First-principles data

Q: What does LAK ΔSCF on r²SCAN geometries give for an O atom (of a hydroxyl; neighbours Ga at 1.86 Å (which has 4 O), Ga at 1.93 Å (4 O); H at 0.997 Å; 1.0 Å from the defect) at interstitial H (charge +1; as a hydroxyl; nearest metals Ga at 2.4 Å, Ga at 2.5 Å, Zn at 2.9 Å, Zn at 3.1 Å and Ga at 3.2 Å) in amorphous InGaZnO4 of low density (5.24 g/cm³) (remark: a learned potential made the glass; without the cell's charged background, about 0.2 eV higher per unit of positive charge)?
A: The O 1s BE shift vs. mean O BE of the defect-free film is 2.03 eV.